Calculated properties

With DFT-r2SCAN, we obtain for the Ni-Ir compound Ni3Ir (Cmmm, #65) (remark: metallic, and in good metals electrons carry most of the heat) a B/G of 2.04, a longitudinal sound velocity vL of 5.58 km s⁻¹, a transverse sound velocity of 3.04 km s⁻¹, a mean sound velocity vm of 3.39 km s⁻¹, a Debye temperature θD of 444 K and an amorphous limit of the lattice thermal conductivity of 1.3 W/mK. With r2SCAN+rVV10, we obtain for indium tin antimonide (InSn2Sb) (I-42d, #122) (remark: metallic, and in good metals electrons carry most of the heat) a B/G of 2.01, a longitudinal sound velocity vL of 3.54 km s⁻¹, a transverse sound velocity of 1.94 km s⁻¹, a mean sound velocity vm of 2.16 km s⁻¹, a Debye temperature θD of 196 K and an amorphous limit of the lattice thermal conductivity of 0.38 W/mK. Calculations on RbAgSe (P63/mmc) with r2SCAN+rVV10 yield a B/G of 1.75, a longitudinal sound velocity vL of 3.36 km s⁻¹, a transverse sound velocity of 1.91 km s⁻¹, a mean sound velocity vm of 2.13 km s⁻¹, a Debye temperature θD of 207 K and an amorphous limit of the lattice thermal conductivity of 0.43 W/mK. Calculations on the Rh-Ir-Zn compound Rh3IrZn4 (P4/mmm, #123) with DFT-r2SCAN (remark: metallic, and in good metals electrons carry most of the heat) yield a B/G of 2.34, a longitudinal sound velocity vL of 5.20 km s⁻¹, a transverse sound velocity of 2.71 km s⁻¹, a mean sound velocity vm of 3.04 km s⁻¹, a Debye temperature θD of 381 K and an amorphous limit of the lattice thermal conductivity of 1.1 W/mK. With DFT-r2SCAN, we obtain for YZr2Ga9 (P4/mmm) (remark: metallic, and in good metals electrons carry most of the heat) a B/G of 2.36, a longitudinal sound velocity vL of 4.55 km s⁻¹, a transverse sound velocity of 2.37 km s⁻¹, a mean sound velocity vm of 2.65 km s⁻¹, a Debye temperature θD of 303 K and an amorphous limit of the lattice thermal conductivity of 0.76 W/mK. Calculations on the La-Pd-Ga compound LaPd2Ga5 (Immm, #71) with DFT-r2SCAN (remark: metallic, and in good metals electrons carry most of the heat) yield a B/G of 2.42, a longitudinal sound velocity vL of 4.38 km s⁻¹, a transverse sound velocity of 2.26 km s⁻¹, a mean sound velocity vm of 2.53 km s⁻¹, a Debye temperature θD of 285 K and an amorphous limit of the lattice thermal conductivity of 0.71 W/mK. Calculations on lanthanum zirconium rhodium germanide (La2ZrRh4Ge3) (P-4m2, #115) with DFT-r2SCAN (remark: metallic, and in good metals electrons carry most of the heat) yield a B/G of 3.12, a longitudinal sound velocity vL of 4.74 km s⁻¹, a transverse sound velocity of 2.25 km s⁻¹, a mean sound velocity vm of 2.53 km s⁻¹, a Debye temperature θD of 281 K and an amorphous limit of the lattice thermal conductivity of 0.72 W/mK. With r2SCAN+rVV10, we obtain for HfSeS (P21/m, #11) a B/G of 1.41, a longitudinal sound velocity vL of 3.21 km s⁻¹, a transverse sound velocity of 1.94 km s⁻¹, a mean sound velocity vm of 2.14 km s⁻¹, a Debye temperature θD of 221 K and an amorphous limit of the lattice thermal conductivity of 0.47 W/mK. Calculations on titanium rhodium germanide (Ti4Rh7Ge6) (Im-3m, #229) with DFT-r2SCAN (remark: metallic, and in good metals electrons carry most of the heat) yield a B/G of 2.18, a longitudinal sound velocity vL of 5.94 km s⁻¹, a transverse sound velocity of 3.17 km s⁻¹, a mean sound velocity vm of 3.54 km s⁻¹, a Debye temperature θD of 428 K and an amorphous limit of the lattice thermal conductivity of 1.1 W/mK. With r2SCAN+rVV10, we obtain for Fe(H2PO2)3 (R-3, #148) a B/G of 1.28, a longitudinal sound velocity vL of 4.46 km s⁻¹, a transverse sound velocity of 2.76 km s⁻¹, a mean sound velocity vm of 3.04 km s⁻¹, a Debye temperature θD of 419 K and an amorphous limit of the lattice thermal conductivity of 1.2 W/mK. With r2SCAN+rVV10, we obtain for the Ba-Zr-Bi compound BaZrBi2 (R-3m, #166) (remark: metallic, and in good metals electrons carry most of the heat) a B/G of 1.89, a longitudinal sound velocity vL of 3.28 km s⁻¹, a transverse sound velocity of 1.83 km s⁻¹, a mean sound velocity vm of 2.04 km s⁻¹, a Debye temperature θD of 187 K and an amorphous limit of the lattice thermal conductivity of 0.37 W/mK. Calculations on TlCdClF2 (P4mm, #99) with r2SCAN+rVV10 yield a B/G of 3.49, a longitudinal sound velocity vL of 3.30 km s⁻¹, a transverse sound velocity of 1.50 km s⁻¹, a mean sound velocity vm of 1.70 km s⁻¹, a Debye temperature θD of 184 K and an amorphous limit of the lattice thermal conductivity of 0.47 W/mK. With DFT-r2SCAN, we obtain for SrMnPF (P4/nmm, #129) a B/G of 1.56, a longitudinal sound velocity vL of 5.15 km s⁻¹, a transverse sound velocity of 3.03 km s⁻¹, a mean sound velocity vm of 3.36 km s⁻¹, a Debye temperature θD of 380 K and an amorphous limit of the lattice thermal conductivity of 0.90 W/mK. With r2SCAN+U, we obtain for AgCu3Cr4O12 (Im-3) (remark: metallic, and in good metals electrons carry most of the heat) a B/G of 2.19, a longitudinal sound velocity vL of 7.70 km s⁻¹, a transverse sound velocity of 4.10 km s⁻¹, a mean sound velocity vm of 4.59 km s⁻¹, a Debye temperature θD of 646 K and an amorphous limit of the lattice thermal conductivity of 2.0 W/mK. Calculations on monoclinic double perovskite Sr2CaMoO6 with DFT-r2SCAN yield a B/G of 2.00, a longitudinal sound velocity vL of 6.55 km s⁻¹, a transverse sound velocity of 3.59 km s⁻¹, a mean sound velocity vm of 4.00 km s⁻¹, a Debye temperature θD of 497 K and an amorphous limit of the lattice thermal conductivity of 1.3 W/mK. Calculations on scheelite-type NH4TcO4 with r2SCAN+rVV10 yield a B/G of 2.61, a longitudinal sound velocity vL of 3.85 km s⁻¹, a transverse sound velocity of 1.94 km s⁻¹, a mean sound velocity vm of 2.17 km s⁻¹, a Debye temperature θD of 296 K and an amorphous limit of the lattice thermal conductivity of 0.90 W/mK. Calculations on Zr2Au6Zn (C2/m) with DFT-r2SCAN (remark: metallic, and in good metals electrons carry most of the heat) yield a B/G of 4.02, a longitudinal sound velocity vL of 3.67 km s⁻¹, a transverse sound velocity of 1.59 km s⁻¹, a mean sound velocity vm of 1.79 km s⁻¹, a Debye temperature θD of 203 K and an amorphous limit of the lattice thermal conductivity of 0.55 W/mK. Calculations on C5H5N2NaO4 (P-1, #2) with r2SCAN+rVV10 yield a B/G of 2.66, a longitudinal sound velocity vL of 4.42 km s⁻¹, a transverse sound velocity of 2.21 km s⁻¹, a mean sound velocity vm of 2.48 km s⁻¹, a Debye temperature θD of 340 K and an amorphous limit of the lattice thermal conductivity of 1.0 W/mK. With DFT-r2SCAN, we obtain for vanadium ruthenium germanide (V4Ru5Ge) (P4/mmm, #123) (remark: metallic, and in good metals electrons carry most of the heat) a B/G of 2.57, a longitudinal sound velocity vL of 6.22 km s⁻¹, a transverse sound velocity of 3.15 km s⁻¹, a mean sound velocity vm of 3.53 km s⁻¹, a Debye temperature θD of 442 K and an amorphous limit of the lattice thermal conductivity of 1.2 W/mK. With DFT-r2SCAN, we obtain for NbIrAl2 (P4/mmm) (remark: metallic, and in good metals electrons carry most of the heat) a B/G of 1.81, a longitudinal sound velocity vL of 5.93 km s⁻¹, a transverse sound velocity of 3.35 km s⁻¹, a mean sound velocity vm of 3.73 km s⁻¹, a Debye temperature θD of 449 K and an amorphous limit of the lattice thermal conductivity of 1.2 W/mK. With DFT-r2SCAN, we obtain for the Y-Rh-Ga compound Y2RhGa8 (P4/mmm, #123) (remark: metallic, and in good metals electrons carry most of the heat) a B/G of 1.74, a longitudinal sound velocity vL of 4.69 km s⁻¹, a transverse sound velocity of 2.68 km s⁻¹, a mean sound velocity vm of 2.97 km s⁻¹, a Debye temperature θD of 336 K and an amorphous limit of the lattice thermal conductivity of 0.80 W/mK. Calculations on the Ti-Mn-Ir compound Ti5MnIr6 (Immm, #71) with DFT-r2SCAN (remark: metallic, and in good metals electrons carry most of the heat) yield a B/G of 2.33, a longitudinal sound velocity vL of 5.21 km s⁻¹, a transverse sound velocity of 2.72 km s⁻¹, a mean sound velocity vm of 3.04 km s⁻¹, a Debye temperature θD of 370 K and an amorphous limit of the lattice thermal conductivity of 0.99 W/mK. With DFT-r2SCAN, we obtain for the Y-Mg-Mn compound Y4Mg3Mn2 (P2/m, #10) (remark: metallic, and in good metals electrons carry most of the heat) a B/G of 1.71, a longitudinal sound velocity vL of 4.46 km s⁻¹, a transverse sound velocity of 2.56 km s⁻¹, a mean sound velocity vm of 2.84 km s⁻¹, a Debye temperature θD of 287 K and an amorphous limit of the lattice thermal conductivity of 0.61 W/mK. Calculations on Eu2Ti2O7 (Fd-3m) with DFT-r2SCAN yield a B/G of 1.86, a longitudinal sound velocity vL of 7.16 km s⁻¹, a transverse sound velocity of 4.00 km s⁻¹, a mean sound velocity vm of 4.46 km s⁻¹, a Debye temperature θD of 579 K and an amorphous limit of the lattice thermal conductivity of 1.6 W/mK. Calculations on the Mn-Pd compound MnPd2 (C2/m, #12) with DFT-r2SCAN (remark: metallic, and in good metals electrons carry most of the heat) yield a B/G of 2.56, a longitudinal sound velocity vL of 4.82 km s⁻¹, a transverse sound velocity of 2.44 km s⁻¹, a mean sound velocity vm of 2.74 km s⁻¹, a Debye temperature θD of 331 K and an amorphous limit of the lattice thermal conductivity of 0.89 W/mK. Calculations on Cs2NaC6N9 (P63/m, #176) with DFT-r2SCAN yield a B/G of 2.55, a longitudinal sound velocity vL of 3.09 km s⁻¹, a transverse sound velocity of 1.57 km s⁻¹, a mean sound velocity vm of 1.76 km s⁻¹, a Debye temperature θD of 202 K and an amorphous limit of the lattice thermal conductivity of 0.52 W/mK. With r2SCAN+rVV10, we obtain for Y2AsTe (P63/mmc) (remark: metallic, and in good metals electrons carry most of the heat) a B/G of 1.57, a longitudinal sound velocity vL of 4.88 km s⁻¹, a transverse sound velocity of 2.87 km s⁻¹, a mean sound velocity vm of 3.18 km s⁻¹, a Debye temperature θD of 316 K and an amorphous limit of the lattice thermal conductivity of 0.66 W/mK. With r2SCAN+rVV10, we obtain for bismuth indium chromium sulfide (BiIn2CrS6) (P21/m, #11) (remark: metallic, and in good metals electrons carry most of the heat) a B/G of 1.58, a longitudinal sound velocity vL of 3.39 km s⁻¹, a transverse sound velocity of 1.99 km s⁻¹, a mean sound velocity vm of 2.21 km s⁻¹, a Debye temperature θD of 230 K and an amorphous limit of the lattice thermal conductivity of 0.50 W/mK. With DFT-r2SCAN, we obtain for bismuth scandium sulfide (BiScS3) (R3c, #161) a B/G of 2.39, a longitudinal sound velocity vL of 4.50 km s⁻¹, a transverse sound velocity of 2.33 km s⁻¹, a mean sound velocity vm of 2.61 km s⁻¹, a Debye temperature θD of 269 K and an amorphous limit of the lattice thermal conductivity of 0.61 W/mK. With DFT-r2SCAN, we obtain for ordered ZrZnIn0.5Al0.5 (P-6m2, #187) (remark: metallic, and in good metals electrons carry most of the heat) a B/G of 1.56, a longitudinal sound velocity vL of 5.47 km s⁻¹, a transverse sound velocity of 3.22 km s⁻¹, a mean sound velocity vm of 3.56 km s⁻¹, a Debye temperature θD of 401 K and an amorphous limit of the lattice thermal conductivity of 0.95 W/mK. Calculations on the Sc-Fe compound ScFe5 (F-43m, #216) with DFT-r2SCAN (remark: metallic, and in good metals electrons carry most of the heat) yield a B/G of 1.95, a longitudinal sound velocity vL of 5.77 km s⁻¹, a transverse sound velocity of 3.19 km s⁻¹, a mean sound velocity vm of 3.55 km s⁻¹, a Debye temperature θD of 446 K and an amorphous limit of the lattice thermal conductivity of 1.2 W/mK. With DFT-r2SCAN, we obtain for lanthanum aluminum germanide (La2AlGe2) (C2/m, #12) (remark: metallic, and in good metals electrons carry most of the heat) a B/G of 1.55, a longitudinal sound velocity vL of 4.58 km s⁻¹, a transverse sound velocity of 2.70 km s⁻¹, a mean sound velocity vm of 2.99 km s⁻¹, a Debye temperature θD of 303 K and an amorphous limit of the lattice thermal conductivity of 0.64 W/mK.